## TiWS₃Se in No. 156
r2SCAN results
electronic density of states near the Fermi level (within about 0.4 eV): 0.225 states/eV per atom